[r2SCAN] amorphous Ga-Zn-O with Ga:Zn = 5:1, Ga atom (bonded to 4 O; to 5 O without the defect; 3.65 Å from the defect) at an O vacancy holding one H (charge +1; as H on metal; the missing O was bonded to 3 Ga; nearest metals Ga at 1.8 Å, Ga at 2.0 Å, Ga at 2.0 Å, Zn at 3.2 Å and Ga at 3.4 Å) (remark: not checked against measurements; a learned potential made the glass; includes a lasting rearrangement of the glass; without the cell's charged background, about 0.2 eV higher per unit of positive charge; with the core hole its sign may differ): initial-state Ga 1s binding-energy shift (relative to its element's mean in the defect-free film) = 0.23 eV, initial-state Ga 1s binding-energy shift (relative to the same atom without the defect) = 0.64 eV
[ωB97M-V//r2SCAN+rVV10] SiMe3(NEt2) adsorbed on hydroxylated monoclinic HfO2(-111), with 2.3 terminal OH and 2.3 bridging OH per nm², intact molecule, surface coverage 0.76 nm^-2 (remark: not checked against measurements): adsorption energy (negative if bound) = -1.10 eV
[LAK + Boltzmann transport with a constant mean free path] NiAsSe (space group P213), r2SCAN structure (remark: not checked against measurements): transverse orbital magnetoresistance Δρ/ρ (averaged over three axes, with field times mean free path at 100 T nm) = 1.0 %, transverse orbital magnetoresistance Δρ/ρ (averaged over three axes, with field times mean free path at 1000 T nm) = 39 %, longitudinal orbital magnetoresistance Δρ/ρ (averaged over three axes, with field times mean free path at 100 T nm) = 0.61 %, longitudinal orbital magnetoresistance Δρ/ρ (averaged over three axes, with field times mean free path at 1000 T nm) = 24 %
[r2SCAN] P at the Mo(110)/TiN(111) coincidence interface with N-terminated TiN, solute replacing the most compressed Mo atom, one per 0.98 nm², 14:13 surface-cell coincidence, 0.8° rotation, strain on TiN 0.2% and -2.7% (remark: not checked against measurements; an idealized interface, with no sites tried inside the TiN): segregation energy from a substitutional site in bulk Mo (negative if bound) = 1.08 eV
[r2SCAN+rVV10//rev-vdW-DF2] dissociation of adsorbed SiH4 into adsorbed SiH3 and H on Mo(110) (remark: not checked against measurements): reaction energy (each species adsorbed separately) = -0.39 eV
[transition-state theory on rev-vdW-DF2//r2SCAN+rVV10] pristine amorphous Al2O3, reaction Hf(NEtMe)4 → Hf(NEtMe)3* + NEtMe* (Hf(NEtMe)4 = tetrakis(ethylmethylamido)hafnium), 10 Pa gas pressure, 1.11 nm² cell (remark: this method missed its lab check on sticking probabilities; an unconfirmed saddle; crowded by its periodic images; includes a rearrangement of the surface; one patch of a glass that a learned potential made; the product can fall back, so it assumes a further step that takes 1 s; with estimated vibrations): log10 of the net rate per site in s⁻¹, ignoring competing reactions (150 °C) = -11.3, log10 of the net rate per site in s⁻¹, ignoring competing reactions (250 °C) = -8.9, log10 of the net rate per site in s⁻¹, ignoring competing reactions (350 °C) = -7.2, log10 of the net rate per site in s⁻¹, ignoring competing reactions (450 °C) = -6.1
[transition-state theory on r2SCAN+rVV10 (no better than guessing on published processes)] clean W(110) vs. a-Si3N4 bearing 4.3 NH2/nm² and 4.3 NH/nm², initial uptake of bis(cyclopentadienyl)dimethylhafnium after the inhibitor acetic acid (100 Pa; a layer with a one-molecule gap in each cell wherever it stays), precursor pressure at the surface 10 Pa (remark: this method missed its lab check on sticking probabilities; first steps on ideal surfaces, not a film's selectivity; one patch of a glass that a learned potential made; the slab has a lower form; this approach missed its lab check on selectivity; uptake on Si3N4 may be too low; uptake on W(110) may be too low): log10 of the uptake rate on W(110) over that on Si3N4 (150 °C) = -29.8, log10 of the uptake rate on W(110) over that on Si3N4 (250 °C) = -24.2, log10 of the uptake rate on W(110) over that on Si3N4 (350 °C) = -20.4
[rev-vdW-DF2] cyclo-SiSiSi_ads at the Rh(211) surface (remark: an adsorbate's atoms are at most weakly bonded to each other; some starts fell apart, so it may be short-lived): shortest bond from adsorbate Si to surface Rh = 2.31 Å, longest Si-Si bond length within the adsorbate = 2.72 Å
[LAK] Ag2BiO3 (space group Pnna, no. 52), r2SCAN-relaxed structure, a < b < c (remark: its Fermi surface is small, so slight doping could change this greatly): ballistic conductance per area (across the (111) plane) = 0.0413 ×10¹⁵ S/m²
[ωB97X-D3(BJ)] oxidative addition step Ir(acac)(CO)2 (g) + SiH2Cl2 (g) → Ir(SiH2Cl)(acac)Cl(CO)2 (g), acac: acetylacetonate: Hirshfeld charge on the Ir in the product = 0.20 e
[LDA] rutile TiO2 with 1 Ti replaced by Sn in a supercell of 8 formula units, coherent (110) epitaxy on IrO2, film space group P1, axes as in ideal rutile, chosen so that a ≤ b (remark: not checked against measurements; undoped rutile TiO2 comes out much too soft; includes local shifts around the defects): mean polar displacement of Ti along a = 0.023 Å, mean polar displacement of Ti along b = 0.004 Å, mean polar displacement of Ti along c = 0.075 Å
[HISS] Ge dangling bond backed by two Si and one Ge near the interface of SiO2 on relaxed Si0.5Ge0.5(001), 0.5 Å into the Si0.5Ge0.5 from interface 2, total charge 0, reaction: Ge• + H2 → Ge-H + H (remark: one path at one site in one model; the released atom ends up bonded, not free; the reactants have a lower arrangement; the same calculation in HSE06 missed its lab check): forward barrier = 0.44 eV, reaction energy (final less initial state) = -0.81 eV
[r2SCAN+rVV10] Cd on In's site in free-standing monolayer InSe: most stable charge with Fermi level in mid gap = -1 e
[RPBE] Si substituting for Al at the Σ7 (321)[-111] symmetric tilt grain boundary in CsCl-type NiAl, A = 0.92 nm² per solute (remark: not checked against measurements): Rice-Wang change in the work of separation per solute atom (negative if embrittling) (solute at its most stable site on either fracture surface) = -0.02 eV
[HSE06 on r2SCAN+rVV10 geometries] Ca-Si co-doped h-BN-like GaN (8.33% Ca, 8.33% Si of cation sites), constrained to be planar, unstressed, disorder represented by a single Ga40Ca4Si4N48 quasirandom cell (remark: not checked against measurements): highest filled level relative to the wurtzite phase's (aligned at the anions) = 0.24 eV, lowest empty level relative to the wurtzite phase's (aligned at the anions) = -0.04 eV
[optB88-vdW//rev-vdW-DF2] SiH2Cl(a) → SiH2(a) + Cl(a) on the Si-terminated (112) face of the tetragonal polymorph of WSi2 (remark: the same calculation in rev-vdW-DF2 missed its lab check): activation barrier from the adsorbed reactant = 0.57 eV
[r2SCAN ΔSCF] amorphous Al2O3 between W(110) electrodes with 6.2 more O per nm², Al atom (bonded to 5 O at 1.82 to 2.02 Å; 4.6 Å into the amorphous Al2O3 from the electrode's outer plane) in a stack (remark: atoms' shifts narrowly missed their lab check; one small model of the interface; the stack has a lower, rebuilt form; the oxide's binding energies are probably too high): core-level Al 2p binding energy (from the Fermi level, calibrated to one measured line) = 76.03 eV
[PBEsol on HSE06 geometries] alpha-quartz silicon(IV) oxide, complex of substitutional B on the Si site and Cu at an interstitial site, charge +1, spin 1/2, about C1 symmetry, nucleus: Si with 4 O at 1.58 to 1.65 Å, 2.78 Å from the atom with the most spin (remark: the isotropic part lacks core polarization): isotropic ²⁹Si hyperfine coupling a = 4.84 MHz, axial ²⁹Si hyperfine coupling b (A∥ = a + 2b) = 0.67 MHz
[transition-state theory on r2SCAN+rVV10] a-Si3N4 with 4.3 NH2/nm² and 4.3 NH/nm², reaction N-H* + Ru(PhEt)(Et-chd) → N-Ru(PhEt)(Et-chd·H)* (Ru(PhEt)(Et-chd) = (1-ethyl-1,4-cyclohexadiene)(ethylbenzene)ruthenium), 10 Pa gas pressure, 1.16 nm² cell (remark: this method missed its lab check on sticking probabilities; a lower path may exist; crowded by its periodic images; its edge-sharing tetrahedra may be unusually reactive; one patch of a glass that a learned potential made; the path runs on past a lower product; the product can fall back, so it assumes a further step that takes 1 s; the slab has a lower form; with estimated vibrations): log10 of the net rate per site in s⁻¹, ignoring competing reactions (150 °C) = -23.2, log10 of the net rate per site in s⁻¹, ignoring competing reactions (250 °C) = -21.8, log10 of the net rate per site in s⁻¹, ignoring competing reactions (350 °C) = -20.8, log10 of the net rate per site in s⁻¹, ignoring competing reactions (450 °C) = -20.1
[rev-vdW-DF2] solid Ag(C10H10F7O2)(PEt3) (C10H10F7O2 has SMILES CC(C)(C)C(=O)C=C([O-])C(F)(F)C(F)(F)C(F)(F)F), molecular crystal, space group Pbcn, 8 formula units per primitive cell (remark: this method missed its lab check on differences between like compounds; melting and decomposition are ignored; this method overstates metal-organics' vapor pressures, on average over tenfold; a very soft mode may overstate the entropy and pressure; this functional's sublimation energies depend on the pseudopotentials): log10 of the vapor pressure in Pa (25 °C) = -4.7, log10 of the vapor pressure in Pa (100 °C) = 0.1, log10 of the vapor pressure in Pa (150 °C) = 2.3, log10 of the vapor pressure in Pa (200 °C) = 4.1, sublimation temperature at a vapor pressure of 1 Torr = 418 K
[ωB97M-V//ωB97X-D3(BJ)] gaseous V(NH2)4, name: tetraamidovanadium: change in the cation's energy on relaxing from the neutral's geometry = -0.73 eV
[LAK] N on O's site in a stack of amorphous HfO2 between TiN(001) electrodes with 5.2 more O per nm², 4.7 Å from the electrode's outer plane at interface 1, in the amorphous HfO2, at a site bonded to 3 Hf, 8.6×10¹³ per cm² (remark: one site in one model; includes a wider rearrangement of the stack; not checked against measurements): formation energy at the electrode's Fermi level (against N2 molecules and O2 molecules) = 4.26 eV
[PBE0-D3(BJ)//ωB97X-D3(BJ)] gaseous GaMe2Et, name: ethyldimethylgallium (remark: not checked against measurements): adiabatic ionization energy = 7.94 eV
[B2GP-PLYP-D3(BJ)//ωB97X-D3(BJ)] gas-phase dissociative ionization e⁻ + SiMe3(tBu) → SiMe3 + tBu⁺ + 2 e⁻ (remark: not checked against measurements): thermochemical threshold energy at 0 K = 10.18 eV
[RPBE-D3//r2SCAN+rVV10] acetylacetone (enol) adsorbed on Si(111), with one CH3 on each top Si atom, intact molecule, surface coverage 0.87 nm^-2 (remark: not checked against measurements): adsorption energy (negative if bound) = -0.38 eV
[PBEsol on r2SCAN geometries] amorphous HfO2 between Ti3AlC(001) electrodes, model's 4 O atoms bonded to three Hf and one Al in the amorphous HfO2 in a stack (remark: atoms' shifts narrowly missed their lab check; one small model of the interface; the stack's own moments are left out; the shift's zero is unsure by a few tenths of an eV): mean initial-state O 1s binding-energy shift (relative to the mean line 3 to 5.5 Å from the metal in the amorphous HfO2) = 0.10 eV, lowest initial-state O 1s binding-energy shift (relative to the mean line 3 to 5.5 Å from the metal in the amorphous HfO2) = -0.20 eV, highest initial-state O 1s binding-energy shift (relative to the mean line 3 to 5.5 Å from the metal in the amorphous HfO2) = 0.40 eV
[DD-PBE0] N_O defect in a-In-Ga-Zn-O with a cation ratio of In:Ga:Zn = 1:1:2, O site originally coordinated by two Zn (1.94, 2.00 Å), In (2.12 Å) and Ga (2.14 Å), E_F at the CBM, referenced to ½N2 and ½O2 (remark: a learned potential made the glass; not checked against measurements, and a related check on crystals missed; one site in one model): formation energy (charge +1) = 6.52 eV, formation energy (charge -1) = 3.01 eV
[r2SCAN on HSE06 geometries] ordered Hf0.5Zr0.5O2 (space group Pc, no. 7), N at an interstitial site, polar orthorhombic phase, Hf and Zr in alternate (001) planes, charge 0, spin 1/2, about C1 symmetry, nucleus: Zr with 7 O at 2.02 to 2.25 Å and 1 N at 2.89 Å, 2.89 Å from the atom with the most spin (remark: the isotropic part is numerically unsure by about 3 MHz; the isotropic part lacks core polarization; in a test radical the isotropic part was over 25% off the all-electron value): isotropic ⁹¹Zr hyperfine coupling a = -5.55 MHz
[PBEsol] cerium-doped HfO2, monoclinic P21/c polymorph, 6.25% cation-site doping, Hf30Ce2O64 SQS supercell, one configuration, matched to the polar phase's (001) plane at +1% biaxial strain, own lowest-energy orientation (remark: not checked against measurements): mean static permittivity (at fixed strain) = 19.8, static permittivity normal to the film (at fixed strain, with its long axis along the film's normal and its twofold axis in the film's plane) = 16.5, mean optical permittivity = 5.14, lowest principal static permittivity (at fixed strain) = 16.3, middle principal static permittivity (at fixed strain) = 21.1, highest principal static permittivity (at fixed strain) = 22.0
[r2SCAN-D4//ωB97X-D3(BJ)] gas-phase ion-pair formation e⁻ + W(C2Me2)(CO)4 → W(CO)4⁻ + MeC≡CMe⁺ + e⁻, C2Me2: 2-butyne (remark: not checked against measurements): thermochemical threshold energy at 0 K = 9.30 eV
[r2SCAN+rVV10] CF4 adsorbed on TiN(111), with a full layer of O in the places of the next N, and H on one O in three, coverage 1.08 per nm², intact (remark: an idealized termination): net Bader charge on the adsorbate = -0.02 e, work function change on adsorption = 0.02 eV
[r2SCAN + Boltzmann transport with a constant mean free path] NaPd3H2 (space group Cmmm, no. 65), r²SCAN geometry, c < a < b setting (remark: not checked against measurements): transverse orbital magnetoresistance Δρ/ρ (averaged over three axes, with field times mean free path at 100 T nm) = 0.65 %, transverse orbital magnetoresistance Δρ/ρ (averaged over three axes, with field times mean free path at 1000 T nm) = 24 %, longitudinal orbital magnetoresistance Δρ/ρ (averaged over three axes, with field times mean free path at 100 T nm) = 0.35 %, longitudinal orbital magnetoresistance Δρ/ρ (averaged over three axes, with field times mean free path at 1000 T nm) = 9.8 %